At the rev-vdW-DF2 level, the reaction Al(N(CH3)2)3Cl* → Al(N(CH3)2)3* + Cl* on Al/Sc-terminated Al3Sc(111) shows an Al-Cl separation at the saddle point for the dissociating bond of 2.56 Å, a transition-state imaginary-mode wavenumber with immobile slab atoms, sign dropped of 79 1/cm, a q_Bader(ads) at the TS of -1.03 e and a zero-point energy contribution to the forward activation barrier of -0.07 eV.
According to rev-vdW-DF2, the reaction AlCpCl2* → AlCpCl* + Cl* on Al/Co-terminated CoAl(110) has an Al-Cl separation at the saddle point for the dissociating bond of 2.56 Å, a transition-state imaginary-mode wavenumber with immobile slab atoms, sign dropped of 65 1/cm, a q_Bader(ads) at the TS of -0.88 e and a zero-point energy contribution to the forward activation barrier of -0.01 eV.